elemental silicon-I, Fe_i–B_Si pair, charge 0, C3v symmetry / r²SCAN (remark: further local modes may be missing) / mean distance from B to 4 Si neighbours (for the defect's B, 64-site cell, one k-point) 2.116 Å / net spin moment 3 μB
perovskite (SrTiO3)_8 containing 4 substitutional Ca at Sr positions, one quasi-random cell, (110) film at +2% biaxial strain, space group P1, pseudocubic axes a ≤ b / r²SCAN+rVV10 (remark: not checked against measurements; the perovskite cell's tilts and polarity may come from its cation order; for one orientation of the dopants) / mean bond angle at the anions that join octahedra 161.1 degrees / largest deviation of a cell angle from 90° 1.8 degrees
OH⁻-induced Si–Si bond breaking in water at a SiH2-Si edge position of the H-passivated Si10 cage mimicking Si(100), 3 further explicit waters, etchant at 1 mol/L, associative path / ωB97M-V/SMD//B3LYP-D4 (remark: this method missed its lab check) / Gibbs energy of the reactant complex relative to the separated reactants (25 °C) 28.6 kJ/mol / Gibbs energy of the first transition state relative to the separated reactants (Si-O forms, 25 °C) 50.3 kJ/mol / Gibbs energy of the first intermediate relative to the separated reactants (adduct, 25 °C) 21.3 kJ/mol / Gibbs energy of the second transition state relative to the separated reactants (Si-Si breaks, 25 °C) 48.5 kJ/mol / Gibbs energy of the second intermediate relative to the separated reactants (with the bond broken and a new group on the center, 25 °C) 15.5 kJ/mol / Gibbs energy of the third transition state relative to the separated reactants (H transfer, 25 °C) 30.0 kJ/mol
amorphous HfO2 surface bearing 6.7 OH groups per nm², reaction Hf(NMe2)4 → HfC8H24N4(H)* (in which the surface's O-H bond parts, with what it took from the surface in brackets; Hf(NMe2)4 = tetrakis(dimethylamido)hafnium) at a full inhibitor layer of benzenethiol (bound by PhSH + OH* → C6H5S* + H2O; 4.2 per nm²), 1.19 nm² cell, gas at 10 Pa / transition-state theory on ωB97M-V//r²SCAN+rVV10 (remark: not checked against measurements; a product has no bond to the surface, and might desorb; an unconfirmed saddle; one patch of a glass that a learned potential made; other bonds change too; with estimated vibrations) / log10 of the reverse rate constant in s⁻¹ (250 °C) -0.3
elementary step AlH2F* + * → AlH2* + F* on RuAl(100) with Al termination / RPBE//rev-vdW-DF2 (remark: this method puts whole depositions too far uphill) / reaction energy (each species adsorbed separately) 0.16 eV
gaseous PtBr, name: platinum monobromide / ωB97M-V//ωB97X-D3(BJ) / change in the cation's energy on relaxing from the neutral's geometry -0.04 eV / change in the anion's energy on relaxing from the neutral's geometry 0.00 eV
amorphous SiO2 surface bearing 4.1 OH groups per nm², RuO4 adsorbed on a full inhibitor layer of butylphosphonic acid (bound by BuPO3H2 + OH* → PC4H10O3* + H2O; 3.4 per nm²), 1.45 nm² cell / r²SCAN+rVV10 (remark: not checked against measurements; one patch of a glass that a learned potential made; the slab has a lower form) / molecular adsorption energy (negative if bound) -0.72 eV
amorphous In-Zn-O with In:Zn = 2:1, metal atom (of those within 4 Å) whose 1s level changes most at an O vacancy (charge +2) / HSE06 ΔSCF on r²SCAN geometries (remark: not checked against measurements; a learned potential made the glass; without the cell's charged background, about 0.2 eV higher per unit of positive charge; some sites include a lasting rearrangement of the glass) / core-level In 3d binding-energy shift (relative to its element's mean in the defect-free film, mean over 5 sites where that is In) 0.41 eV / core-level In 3d binding-energy shift (relative to its element's mean in the defect-free film, lowest of 5 sites where that is In) 0.21 eV / core-level In 3d binding-energy shift (relative to its element's mean in the defect-free film, highest of 5 sites where that is In) 0.53 eV
gaseous NCCHO, 10 Pa in 100 Pa of N2 / unimolecular rate theory on ωB97M(2)//PBE0-D3(BJ) (remark: the same calculation in ωB97M-V missed its lab check on main-group rates; faster routes may be missing) / log10 of the total one-step unimolecular decomposition rate in s⁻¹ (100 °C) -24.5 / log10 of the total one-step unimolecular decomposition rate in s⁻¹ (200 °C) -16.6 / log10 of the total one-step unimolecular decomposition rate in s⁻¹ (300 °C) -11.6 / log10 of the total one-step unimolecular decomposition rate in s⁻¹ (400 °C) -8.1 / temperature at which the total one-step unimolecular decomposition rate reaches 0.01 s⁻¹ 710 °C
the gas-phase dissociative ionization e⁻ + WCl5(NHMe2) → WCl5 + HNMe2⁺ + 2 e⁻ / PBE0-D3(BJ)//ωB97X-D3(BJ) (remark: not checked against measurements) / thermochemical threshold energy at 0 K 9.36 eV
gaseous Ir(CO)(CNMe)⁺, singlet, cation of: carbonyl(methyl isocyanide)iridium / ωB97X-D3(BJ) (remark: a ground state's spin is unsure; the ion may have a lower form) / zero-point energy 1.556 eV
formation of the [Zn(C2H5O7P2)(H2O)4]⁻ anion by H⁺ release from aqueous [Zn(C2H6O7P2)(H2O)4], ligand, in any protonation state: 1-hydroxyethane-1,1-diphosphonate / ωB97M-V/SMD//B3LYP-D4 with 12 explicit outer waters (remark: this method missed its lab check; the method's mean absolute error on like measurements is 1.6 log units) / pKa at 25 °C -0.3 / standard Gibbs energy of reaction at 25 °C -1.7 kJ/mol
Si3Ge (P-4m2) doped with indium to 2.5×10²⁰ cm⁻³ (0.694% of the silicon sites), ordered alloy, periodic array of neutral dopants, site beside 2 Si and 2 Ge, at the undoped r2SCAN lattice, site symmetry mm2, no spin-orbit coupling / TASK on r²SCAN geometries (remark: not checked against measurements; another form is close in energy, and other methods may prefer it) / Fermi level below the valence band edge (undoped host with as many holes in rigid bands) 0.164 eV / density of states at the Fermi level (undoped host with as many holes in rigid bands) 2.6e+21 per eV per cm³
gaseous BMe3(PH3), name: trimethyl(phosphine)boron / ωB97M-V//ωB97X-D3(BJ) / change in the cation's energy on relaxing from the neutral's geometry -1.07 eV
gaseous Al(GeH3)Cl2, name: dichloro(germyl)aluminium / binary-encounter-Bethe (BEB) theory on Hartree-Fock orbitals with an ωB97M-V threshold (remark: not checked against measurements) / total electron-impact ionization cross section at 12 eV 0.296 Å² / total electron-impact ionization cross section at 15 eV 1.89 Å² / total electron-impact ionization cross section at 20 eV 5.43 Å² / total electron-impact ionization cross section at 30 eV 9.88 Å² / total electron-impact ionization cross section at 50 eV 12.9 Å² / total electron-impact ionization cross section at 70 eV 13.2 Å²
SiH2CH2CHCH2(ads) → SiHCH2CHCH2(ads) + H(ads) on CoSi(100) with mixed Co/Si termination / rev-vdW-DF2 (remark: not checked against measurements) / reaction energy (each species adsorbed separately) 0.25 eV
polar orthorhombic HfO2 (space group 29) with cation-site Mg at 3.12% and compensating O vacancies on 1.56% of the O sublattice, (001) film at -1% biaxial strain, one quasi-random Hf31MgO63 cell, uniform polarization reversal with the polar and spacer layers swapping roles / DFT-LDA (remark: not checked against measurements) / switching barrier 73.6 meV per formula unit / energy of the reversed state relative to the start, with the dopants left in place 23.6 meV per formula unit / spontaneous polarization (half the charge switched along c) 56.2 μC/cm²
gas-phase ion-pair formation e⁻ + Zr(SMe)4 → Zr(SMe)3⁺ (rearranged) + SMe⁻ + e⁻ / ωB97M-V//ωB97X-D3(BJ) (remark: not checked against measurements) / thermochemical threshold energy at 0 K 8.14 eV
Ru(0001) surface with a 1/4 ML p(2×2) oxygen adlayer in hcp hollow sites, Al atom (in C3H9AlN; bonded to N, and to O and 2 Ru of the surface) of reacted AlH3(NMe3) (split into C3H11AlN (on O and Ru) and H (on Ru)), coverage 0.99 per nm² / PBEsol ΔSCF on r²SCAN+rVV10 geometries (remark: its lab check passed, but had no case like this; its calibration, in a metal, may not carry over; other products may be lower) / core-level Al 2p3/2 binding energy (from the Fermi level, calibrated to one measured line) 72.87 eV
bare AlN(10-10) surface, Si atom (in C3H9Si; bonded to 3 C, and to N of the surface) of reacted SiMe4 (split into C3H9Si (on Al and N) and CH3 (on Al)), coverage 1.08 per nm² / HSE06 ΔSCF on r²SCAN+rVV10 geometries (remark: its lab check passed, but had no case like this; other products may be lower) / core-level Si 2p3/2 binding energy (from the vacuum level of the adsorbate-free surface, calibrated to one measured line) 105.84 eV
ZrN (Fm-3m), free-standing 0.66 nm thick (111) film, 5 atomic layers, both faces Zr-terminated, 300 K, current along [10-1] / RPBE on rescaled r²SCAN geometries (remark: not checked against measurements) / ballistic conductance per width 5.09 G₀/nm / ballistic conductance per cross-sectional area 0.592 ×10¹⁵ S/m² / ratio to the bulk's ballistic conductance per area 0.532 / ratio to the bulk's conductivity (at the same constant relaxation time) 0.175 / share of the ballistic conductance in the majority spin channel 22 %
H/Ge(110) (H-capped everywhere but the reacting site), band of the Si-Si stretch of SiH3 bonded to Si (mixed with the Ge-Si stretch of SiH2 bonded to Ge and Si; one mode per cell) at the reacting site after the step Si2H6(g) → Si2H5* + H* (at two bonded surface atoms (bare Ge and bare Ge)), 1.4 nm² cell / rev-vdW-DF2 (remark: not checked against measurements; the product may have lower forms) / infrared intensity (per cell, field normal to the surface) 1.4 km/mol
orthorhombic scandium monosilicide (ScSi) (Cmcm), (110) surface plane, outer planes as cut: Si/Si/Sc/Sc at depths of 0.0/0.6/1.6/2.7 Å, axes: 4.0 × 9.9 × 3.7 Å / optB88-vdW//rev-vdW-DF2 (remark: not checked against measurements) / surface energy (at mid-range chemical potentials) 1.90 J/m²
antipolar orthorhombic (Pbca) Hf0.5Zr0.5O2 with Ga on 6.25% of the cation sites and compensating vacancies on 1.56% of the O sites, clamped to the polar phase's (001) plane at 0% biaxial strain, in its own lowest orientation, one quasi-random Hf15Zr15Ga2O63 cell / GGA-PBEsol (remark: not checked against measurements) / shortest edge of the pseudocubic cell 5.002 Å / middle edge of the pseudocubic cell 5.023 Å / longest edge of the pseudocubic cell 5.235 Å
gaseous Pd(acac)⁻, singlet, anion of: (acetylacetonato)palladium / r²SCAN-D4//ωB97X-D3(BJ) / electronic energy of the triplet relative to the singlet 0.13 eV
hexagonal wurtzite Al0.67Sc0.33N with a cation-site Ca fraction of 4.17% and an anion-site O fraction of 4.17%, stress-free, one quasi-random Al30Sc16Ca2N46O2 cell, uniform polarization reversal through the layered hexagonal structure / GGA-PBEsol (remark: not checked against measurements) / switching barrier 60.8 meV per formula unit / energy of the reversed state relative to the start, with the dopants left in place 5.4 meV per formula unit / spontaneous polarization (half the charge switched along c) 98.4 μC/cm²
an O vacancy in a stack of orthorhombic Hf0.5Zr0.5O2 between TiN(111) electrodes with 5.6 more O per nm², 3.9 Å from the electrode's outer plane at interface 1, in the orthorhombic Hf0.5Zr0.5O2, at a site bonded to 2 Hf + 1 Zr, 6.3×10¹³ per cm² / LAK (remark: one site in one model; not checked against measurements) / formation energy at the electrode's Fermi level (against O2 molecules) 5.89 eV / scavenging energy to move this site's O into the electrode (negative if favourable) (between the electrode's inner atoms) 7.36 eV / scavenging energy to move this site's O into the electrode (negative if favourable) (in a vacancy of N that the electrode already has) 1.05 eV / energy to move this site's O to the nearer interface (negative if favourable) 1.36 eV
amorphous mixed oxide of indium, gallium and zinc in the atomic proportions 1:1:2, O atom (bonded to 1 In, 1 Ga and 1 Zn; 2.28 Å from the defect) at interstitial H (charge -1; as a hydroxyl; nearest metals Zn at 2.5 Å, In at 2.6 Å, Zn at 2.6 Å, Zn at 2.9 Å and Zn at 3.0 Å) / r²SCAN (remark: not checked against measurements; a learned potential made the glass; it may ionize in a larger cell; metals trap two of the electrons, and in HSE06 such forms are almost never as stable as charge +1; includes a lasting rearrangement of the glass; without the cell's charged background, about 0.2 eV higher per unit of positive charge; with the core hole its sign may differ) / initial-state O 1s binding-energy shift (relative to its element's mean in the defect-free film) -0.39 eV / initial-state O 1s binding-energy shift (relative to the same atom without the defect) -0.17 eV
amorphous Si2N2O network, reaction Si-O + HCl → Si-Cl + H-O of one molecule with one Si-O bond, at one 1.63 Å bond picked for a low transition state, with the attacked Si bonded to 3 O and 1 N, and the leaving O to 2 Si at an angle of 122° to the bond / r²SCAN on r²SCAN+rVV10 geometries (remark: barely checked against measurements; a learned potential made the glass; probably about 0.2 eV too low, to judge by coupled cluster on molecules; the attacked bond doesn't fully break) / transition-state energy (relative to the free gas and the empty glass) 1.17 eV / activation barrier (from the molecule's lowest state beside the bond) 0.86 eV
second intermediate in the aqueous cleavage of the Si-O bond of Si(OH)3-OAl(OH)3⁻ (a cluster model of a silicate of Al) by H3PO4, 3 further explicit waters, etchant at 1 mol/L, associative path; at this point: adduct / ωB97M-V/SMD//B3LYP-D4 / Si-O Wiberg bond order (bond to the leaving group) 0.35 / intrinsic atomic orbital charge on the central Si 1.88 e / intrinsic atomic orbital charge on the leaving O -0.89 e
AlCl adsorbed on Mo(111), 1.2 nm² cell / optB88-vdW//rev-vdW-DF2 (remark: not checked against measurements) / mean adsorption energy per adsorbate (negative if bound) (2.5 per nm²) -3.47 eV / mean adsorption energy per adsorbate (negative if bound) (3.3 per nm²) -3.49 eV / mean adsorption energy per adsorbate (negative if bound) (4.2 per nm²) -3.45 eV / mean adsorption energy per adsorbate (negative if bound) (5.0 per nm²) -3.38 eV / mean adsorption energy per adsorbate (negative if bound) (5.8 per nm²) -3.33 eV / mean adsorption energy per adsorbate (negative if bound) (7.5 per nm²) -3.17 eV
wurtzite ZnS doped with 25% Cd on the cation sites, stress-free, one quasi-random Zn36Cd12S48 cell, single domain / HSE (remark: not checked against measurements) / elastic constant C11 111 GPa / elastic constant C12 54 GPa / elastic constant C13 43 GPa / elastic constant C33 127 GPa / elastic constant C44 25 GPa